Computed values

TiAl7 (space group Fm-3m) was studied in GGA-PBEsol, where its νH equals 0.329, its polycrystalline longitudinal sound velocity equals 6.852 km s⁻¹, its transverse sound velocity vt of the polycrystalline aggregate equals 3.462 km s⁻¹ and its θD from elastic constants equals 459.2 K.
Ca4N2Se (space group Cmcm) (under 5 GPa) was studied in vdW-DF2, where its theoretical minimum vertical band gap equals 1.187 eV.
C6H2Br2N2O (space group P212121) was studied in rVV10, where its theoretical band gap equals 1.73 eV.
Cs2InF5 (space group P4/mmm) was studied in SevenNet-0 (machine-learned potential), where its lowest ω_opt(Γ) (< 0 if imaginary) equals 35.24 cm-1.
C6H7NO3 (space group P2_1/m) was studied in SG4, where its CBM effective mass equals 3.07 m_e.
Zr4Au (space group C2/m) was studied in r2SCAN meta-GGA, where its average distance from the Au site to its 12 nearest neighbors equals 3.117 Å.
K2CdGe (space group Cmcm) (under 2 GPa) was studied in SCAN+rVV10, where its volume equals 29.8 Å³/atom.
CH7N7O4 (space group Pc) was studied in DD-r²SCANH, where its theoretical band gap equals 6.10 eV.
Within HSE06 hybrid DFT, HNiO2 (space group Pmn2_1) is found to have a theoretical band gap of 0.00 eV. Experimentally, HNiO2 (phase not stated) has an optical gap of 1.75 eV (approximate, n-type, charged electrode material, optical absorption).
Ba3Ga4Ge2 (space group C2/m) (biaxial ε∥ = +1.5%, (001) plane) was studied in BEEF-vdW, where its N(E) within ~0.2 eV of EF equals 0.434 states/eV per atom.
Sr3Ta2ZrO9 (space group P-3m1) was studied in r2SCAN meta-GGA, where its bulk modulus equals 187 GPa.
InGa4Sb5 (space group Cm) was studied in GGA-PBEsol, where its heat of formation equals -0.10 eV per atom.
YRh2GaGe (space group P4/nmm) was studied in GGA-PBEsol, where its lowest ω_opt(Γ) (< 0 if imaginary) equals 56.88 cm-1.
Within HSE06 hybrid DFT, SnGe5 (space group P2_1/m) (+1.5% (001) biaxial strain, out-of-plane dimension fixed) is found to have a N(E) within ~0.4 eV of EF of 0.030 states/eV per atom.
B4PAsBiSb (space group Pm) was studied in PET-MAD-S 1.6 (machine-learned potential), where its volume equals 15.9 Å³/atom.
Within MACE-MPA-0 (machine-learned potential), Sr2CaMgCl8 (space group Cmmm) (remark: without LO-TO splitting) is found to have a maximum zone-center phonon frequency (no LO-TO splitting) of 241 cm-1.